First-principles data

According to r2SCAN+rVV10, orthorhombic K2S3SbSe2V (Ama2, no. 40) has a magnetic moment per atom of 0.0 μB/atom.
According to DFT-r2SCAN, monoclinic BeNa2Se4Si (Pc, no. 7) has a magnetic moment per atom of 0.0 μB/atom.
According to DFT-r2SCAN, cubic Be4CoFe (F-43m, no. 216) has a magnetic moment per atom of 0.7 μB/atom.
At the B3LYP level, SrCd11Zn11BeO24 (P1) shows a magnetic moment per atom of 0.0 μB/atom.
According to r2SCAN+rVV10, HfNiGe (Pnma) has a magnetic moment per atom of 0.0 μB/atom.
According to DFT-r2SCAN, LiAg2VO4 (I-42m) has a magnetic moment per atom of 0.0 μB/atom.
According to r2SCAN+rVV10, monoclinic InLiS3Se7Zn8 (P2/m, no. 10) has a magnetic moment per atom of 0.0 μB/atom.
At the r2SCAN+rVV10 level, tetragonal BeCuGaHgTe4 (I-4, no. 82) shows a magnetic moment per atom of 0.0 μB/atom.
At the DFT-r2SCAN level, orthorhombic Ga2NNi5 (Cmmm, no. 65) shows a magnetic moment per atom of 0.0 μB/atom.
According to DFT-r2SCAN, monoclinic CaLu4NaO8Rb (P2/c, no. 13) has a magnetic moment per atom of 0.0 μB/atom.
According to DFT-r2SCAN, Ti4Fe3Cd2 (I4/mmm) (remark: the magnetic order is undecided) has a magnetic moment per atom of 0.0 μB/atom.
According to DFT-r2SCAN, tetragonal La2Ru2SnTeZr3 (P4/nmm, no. 129) (remark: the magnetic order is undecided) has a magnetic moment per atom of 0.0 μB/atom.
According to DFT-HSE06, CdB2O4 (P63) has a magnetic moment per atom of 0.0 μB/atom.
According to r2SCAN+rVV10, tetragonal Cl4Cs2Mg (I4/mmm, no. 139) has a magnetic moment per atom of 0.0 μB/atom.
According to DFT-r2SCAN, rhombohedral B13C2 (R-3m, no. 166) has a magnetic moment per atom of 0.0 μB/atom.
According to DFT-r2SCAN, cubic AgMg2Pd (Fm-3m, no. 225) has a magnetic moment per atom of 0.0 μB/atom.
At the DFT-r2SCAN level, tetragonal K4Nb6O13 (I4/mmm, no. 139) shows a magnetic moment per atom of 0.0 μB/atom.
At the DFT-r2SCAN level, cubic Fe5Sb4Ti4 (P-43m, no. 215) (remark: the magnetic order is undecided) shows a magnetic moment per atom of 0.4 μB/atom.
At the DFT-r2SCAN level, Ca3MgZrO6 (R-3c) shows a magnetic moment per atom of 0.0 μB/atom.
At the DFT-r2SCAN level, Ag6BiO8(CO3) (Cc) (remark: the magnetic order is undecided) shows a magnetic moment per atom of 0.0 μB/atom.
At the DFT-HSE06 level, monoclinic Bi2O3 (C2, no. 5) shows a magnetic moment per atom of 0.0 μB/atom.
At the DFT-r2SCAN level, La2ThV2N6 (I4/mmm) shows a magnetic moment per atom of 0.0 μB/atom.
According to r2SCAN+rVV10, trigonal Au (P-3m1, no. 164) has a magnetic moment per atom of 0.0 μB/atom.
At the DFT-r2SCAN level, Ni3Al2Si3 (R-3m) shows a magnetic moment per atom of 0.0 μB/atom.
According to r2SCAN+U, Mo3(P2O7)2 (P-1) has a magnetic moment per atom of 0.0 μB/atom.
At the DFT-r2SCAN level, orthorhombic O13Sc2Ti5 (Cmcm, no. 63) shows a magnetic moment per atom of 0.0 μB/atom.
According to DFT-r2SCAN, tetragonal AuInTe2 (P-4m2, no. 115) has a magnetic moment per atom of 0.0 μB/atom.
According to DFT-r2SCAN, cubic GaHf3Os4 (Im-3m, no. 229) has a magnetic moment per atom of 0.0 μB/atom.
At the DFT-r2SCAN level, monoclinic Ag2Al3Au7O6 (C2/m, no. 12) shows a magnetic moment per atom of 0.0 μB/atom.
According to r2SCAN+rVV10, tetragonal GeTeZr (P4/nmm, no. 129) has a magnetic moment per atom of 0.0 μB/atom.
According to DFT-HSE06, hexagonal CaGa12O19 (P63mc, no. 186) has a magnetic moment per atom of 0.0 μB/atom.
According to DFT-r2SCAN, tetragonal AuGa2Hf (P4/mmm, no. 123) has a magnetic moment per atom of 0.0 μB/atom.